Calculated properties

According to r²SCAN+U, beta-Mn2V2O7 has a formation energy of a surface O vacancy of 4.54 eV.